Computed values

At the DFT-r2SCAN level, RuYLiH6 (No. 216) shows an ε_inf of 5.11, a frequency of the lowest Γ-point optical mode of 180 cm^-1, a frequency of the highest optical mode at the Γ point (LO–TO splitting included) of 1924 cm^-1 and a mean infrared-active phonon frequency of 185 cm^-1.